First-principles data

Task: estimate the MACE-MPA-0+D3(BJ) (machine-learned potential) result for La1 N1 O2 Ti1 (Pmma).
Answer: heat of formation -2.89 eV atom⁻¹

Task: estimate the rev-vdW-DF2 result for Cd1 Pb1 S2 (Pmn2_1) (lattice fixed to that of PbCdSe2).
Answer: computed energy gap 1.11 eV

Task: estimate the PBE+D3(BJ) result for As1 Br4 Li1 (C2/m).
Answer: volume 26.2 Å3/atom

Task: estimate the DFT (PBE) result for Pd1 Pt1 Si2 (Pmn2_1) (uniaxial ε_[100] = +2.4%, ε⊥ = 0).
Answer: computed energy gap 0.00 eV